Computed values

Crystal  Case  Theory  Remark  A<sub>iso</sub>(⁶⁹Ga) [MHz]  Smallest-magnitude ⁶⁹Ga A-tensor principal value [MHz]  Principal value of A(⁶⁹Ga) with the second-largest magnitude [MHz]  Principal value of A(⁶⁹Ga) with the largest magnitude [MHz]
amorphous Ga2O3  Ga atom (neighbours O at 1.83, 1.87, 1.87 and 1.88 Å; nearest metal Ga at 2.97 Å; 4.08 Å from the defect) at an O vacancy with one H 3.4 Å away (charge 0; as H on metal; the missing O was bonded to 3 Ga; the metals nearest to the vacant site are Ga at 2.2 Å, Ga at 2.4 Å, Ga at 2.6 Å, Ga at 3.1 Å and Ga at 3.3 Å)  r2SCAN meta-GGA  not checked against measurements; a learned potential made the glass; this method's Ga and In couplings were 30 to 70% too small in two measured radicals; the isotropic part lacks core polarization; this form is never the stable one in HSE06  41.4  38.8  39.1  46.2
gallium zinc oxide (amorphous, 1 Ga per 1 Zn)  Ga atom (neighbours O at 1.81, 1.85 and 1.86 Å; H at 1.80 Å; nearest metal Zn at 2.86 Å; 1.65 Å from the defect) at an O vacancy holding one H (charge 0; as H on metal; the missing O was bonded to 2 Ga and 1 Zn; nearest metals Ga at 1.7 Å, Ga at 1.9 Å, Zn at 2.3 Å, Zn at 3.0 Å and Zn at 3.3 Å)  HSE06 on r2SCAN geometries  not checked against measurements; a learned potential made the glass; it may ionize in a larger cell; this method's Ga and In couplings were 30 to 70% too small in two measured radicals; the isotropic part lacks core polarization; this form is never the stable one in HSE06  992  952  953  1070